DFT results

| Formula | Space group | Functional | Remark | Energy of mixing ΔE_mix (reference states: TiV3O8 and TiTa3O8, both in space group P2/m) [meV atom⁻¹] |
|---|---|---|---|---|
| TiTaV2O8 | P2/m | PBE | doubtful: it includes the strain energy of another functional's geometry | -49.33 |